DFT results

Calculations on BaGa₂I₆ (barium gallium iodide) in No. 146 (wavelength: 400, thickness: 2000, diameter: 80, bias: 5, gap: HSE06, bands: semilocal) with a photodiode's simulation (drift-diffusion, with HSE06's gap and AMSET on r²SCAN's bands) yield a quantum efficiency at 400 nm of 0.00 % and a bandwidth-efficiency product of 0.00 GHz.